ZrTa2Ru3 (#123); HSE; theoretical electronic band gap 0.00 eV